{"compound": "[Ni(H₂O)₆]²⁺ + C₉H₆NO⁻ = [Ni(C₉H₆NO)(H₂O)₄]⁺ + 2 H₂O (aqueous)", "system": "ligand, in any protonation state: 8-hydroxyquinolinate", "method": "PBE0-D3(BJ)/SMD//B3LYP-D4 with 12 explicit outer waters", "remark": "the same calculation in ωB97M-V/SMD missed its lab check; the method's mean absolute error on like measurements is 2.2 log units", "log K for binding at 25 °C": 14.9}
{"compound": "m-HfO₂(1̄11) chlorinated to 9.2 Cl per nm²", "system": "reaction Hf(NH3)2* + 4 Cl* → Hf vacancy + HfCl4(NH3)2(g) at a top Hf atom (originally bonded to 4 O and 3 Cl), 1.31 nm² cell", "method": "RPBE//r²SCAN+rVV10", "remark": "not checked against measurements; includes the strain of a crowded layer; may include a rearrangement of the surface", "energy required for desorption of the etch product [eV]": -0.08}